DFT (PBEsol) predicts that ScNiRh2B2 in Cccm has a transverse speed of sound in a polycrystal of 3.925 km/s and an elastic Debye temperature of 573.4 K.
DFT (PBEsol) predicts that orthorhombic ordered Sc₂Sn₀.₅Si₀.₅O₂ in Cmmm, no. 65 has a transverse speed of sound in a polycrystal of 2.903 km/s and an elastic Debye temperature of 384.1 K.
DFT (PBEsol) gives monoclinic Ge₇PbY₄ in Cm, no. 8 a transverse speed of sound in a polycrystal of 2.469 km/s and an elastic Debye temperature of 293.7 K.
DFT (PBEsol) predicts that monoclinic Cd₂MgSeTe₂ in C2, no. 5 has a transverse speed of sound in a polycrystal of 1.769 km/s and an elastic Debye temperature of 196.7 K.
PET-OMAD-S (machine-learned potential) predicts that orthorhombic Bi₂Li₉Sb in Immm, no. 71 has a transverse speed of sound in a polycrystal of 2.087 km/s and an elastic Debye temperature of 262.6 K.
DFT (PBEsol) gives Li2TlRhO4 in P2/m a transverse speed of sound in a polycrystal of 2.167 km/s and an elastic Debye temperature of 328.4 K.
PET-OMAD-S (machine-learned potential) predicts that Cs2KInBr3Cl in Pm has a transverse speed of sound in a polycrystal of 1.288 km/s and an elastic Debye temperature of 126.4 K.
DFT (PBEsol) gives tetragonal Hf₄Nb₄NiPd₃ in I4mm, no. 107 a transverse speed of sound in a polycrystal of 2.213 km/s and an elastic Debye temperature of 285.9 K.
PET-OMAD-S (machine-learned potential) gives triclinic ordered CdS₀.₂Te₀.₆Se₀.₂ in P1, no. 1 a transverse speed of sound in a polycrystal of 1.573 km/s and an elastic Debye temperature of 168.1 K.
DFT (PBEsol) predicts that orthorhombic Hf₂IrNbO₈ in Cmm2, no. 35 has a transverse speed of sound in a polycrystal of 3.001 km/s and an elastic Debye temperature of 440.3 K.
DFT (PBEsol) predicts that orthorhombic GeHfO₈Sn₂ in Immm, no. 71 has a transverse speed of sound in a polycrystal of 3.556 km/s and an elastic Debye temperature of 522.3 K.
hybrid DFT (HSE06) predicts that tetragonal AuBa₂FeN in P4/mmm, no. 123 has a transverse speed of sound in a polycrystal of 1.949 km/s and an elastic Debye temperature of 220.0 K.